Calculated properties

fluorite calcium difluoride, copper diffusing interstitially, path: the lowest for long-range travel, charge +2
functional: r2SCAN
remark: not checked against measurements
migration barrier: 2.06 eV

CuI + SiCl$_{2}$ → Cu(SiCl$_{2}$I) (insertion, gas phase)
functional: transition-state theory with Eckart tunneling on r²SCAN-D4//ωB97X-D3(BJ)
remark: the same calculation in ωB97M-V missed its lab check on rates; in ωB97M-V at 300 °C it's limited by collisions, so only an upper bound; overstated, as the saddle lies below the reactants; may be far slower at low pressure
log10 of the rate constant in cm³ molecule⁻¹ s⁻¹ (100 °C, high-pressure limit): -9.6
log10 of the rate constant in cm³ molecule⁻¹ s⁻¹ (200 °C, high-pressure limit): -9.5
log10 of the rate constant in cm³ molecule⁻¹ s⁻¹ (300 °C, high-pressure limit): -9.5
log10 of the rate constant in cm³ molecule⁻¹ s⁻¹ (400 °C, high-pressure limit): -9.4